| Formula | Space group | System | Theory | Remark | net spin magnetization integrated over the cell [Bohr magnetons] | Largest atomic spin magnetic moment [Bohr magnetons] |
|---|---|---|---|---|---|---|
| Mg3CdF8 | Pmmm | neutral H interstitial, 36-atom cell | PBEsol | doubtful | 0.333 | 0.074 |
| CuPt-ordered GaAlAs2 | No. 160 | neutral vacant As site (Va_As) (next to 3 Al and 1 Ga), 28-atom cell | LDA | doubtful | 0.468 | 0.108 |
| Al3PAs2 | No. 156 | neutral vacant P site (Va_P), under +1.2% of biaxial strain in the (0001) plane ({111} on the underlying cubic axes), 24-atom cell | LAK | doubtful: the moment doesn't fit the electron count, so bands are partly filled on this k-mesh | 0.778 | 0.062 |
| GaAlO3 (gallium aluminum oxide) | No. 148 | neutral vacant Al site (Va_Al), 40-atom cell | PBE | - | 3 | 0.249 |
| half-Heusler ScNiSb | - | Ag-on-Ni substitution (Ag_Ni), 12.5% Ag | LDA | doubtful | 0.000 | 0.000 |
| Y2ScInN4 | R-3m | neutral Sc vacancy, 32-atom cell | PBE | doubtful: the moment doesn't fit the electron count, so bands are partly filled on this k-mesh | 1.931 | 0.179 |
| TiSnS3Se | P3m1 | neutral S vacancy (site 2 of 3), 24-atom cell | PBE+D3(BJ) | doubtful: the moment doesn't fit the electron count, so bands are partly filled on this k-mesh | 1.836 | 0.406 |
| kieserite-type MgH2SeO5 | C2/c | neutral Mg-on-Se antisite, 36-atom cell | PBE | - | 4 | 0.749 |
| Mo2S3Se | No. 156 | neutral vacant Mo site (Va_Mo) (next to 6 S), 24-atom cell | PBE | doubtful: the moment doesn't fit the electron count, so bands are partly filled on this k-mesh | 1.812 | 0.241 |
| rock-salt lead selenide | - | neutral vacant Se site (Va_Se), 32-atom cell | PBE | doubtful: the moment doesn't fit the electron count, so bands are partly filled on this k-mesh | 0.748 | 0.031 |
| SnSi2C3 | I-4m2 | neutral C interstitial, 30-atom cell | r2SCAN | - | 1.926 | 0.310 |
| ScAl3C3 (scandium aluminum carbide) | No. 194 | neutral vacant Al site (Va_Al) (4-fold site), 42-atom cell | HSEsol | doubtful: the moment doesn't fit the electron count, so bands are partly filled on this k-mesh | 1.667 | 0.233 |
| cesium hexafluorotitanate | No. 164 | O-on-F substitution (O_F), 5.56% O | PBEsol | - | 1 | 0.750 |
| ScAl2N3 | P63mc | Hg substituting for Sc, 1 in 6 | r2SCAN | - | 1 | 0.202 |
| TiSn2S4Se2 | No. 156 | Al-on-Sn substitution (Al_Sn) (next to 3 S and 3 Se), 12.5% Al | HSE06 | doubtful | 0.000 | 0.000 |
| CaMg4O5 (calcium magnesium oxide) | No. 166 | P-on-O substitution (P_O) (site 2 of 3), 6.67% P | PBE | - | 1 | 0.684 |